sapphire (Al2O3), zirconium–chlorine defect pair (Zr_Al–Cl_O), charge +1, spin 1/2, about C1 symmetry, nucleus: Al with 6 O at 1.84 to 2.00 Å, 3.46 Å from the atom with the most spin | hybrid DFT (HSE06) (remark: the isotropic part lacks core polarization) | aluminum-27 A-tensor principal value closest to zero 20.2 MHz | principal ²⁷Al hyperfine coupling of second-largest magnitude 20.6 MHz | largest-magnitude principal value of the ²⁷Al hyperfine tensor 24.5 MHz
wurtzite AlN, yttrium–scandium defect pair (Y_Al–Sc_Al), charge -1, spin 1/2, about C1 symmetry, nucleus: Al with 4 N at 1.85 to 1.90 Å, 5.4 Å from the atom with the most spin | hybrid DFT (HSE06) (remark: rough, as it's sensitive to the k-mesh; the isotropic part lacks core polarization) | aluminum-27 A-tensor principal value closest to zero 15.5 MHz | principal ²⁷Al hyperfine coupling of second-largest magnitude 15.7 MHz | largest-magnitude principal value of the ²⁷Al hyperfine tensor 17.4 MHz
zinc-blende SiC, boron–aluminum defect pair (B_C–Al_Si), 3C polytype, charge -1, spin 1/2, about C3v symmetry, nucleus: Al with 3 C at 1.96 Å and 1 B at 2.13 Å, part of the defect, 2.13 Å from the atom with the most spin | hybrid DFT (HSE06) (remark: the isotropic part lacks core polarization) | aluminum-27 A-tensor principal value closest to zero 47.3 MHz | principal ²⁷Al hyperfine coupling of second-largest magnitude 47.3 MHz | largest-magnitude principal value of the ²⁷Al hyperfine tensor 134 MHz